Simulation summary

* C₆H₆AgClN₄O₄ [No. 2]: r2SCAN+rVV10 electron band mass 2.60 m₀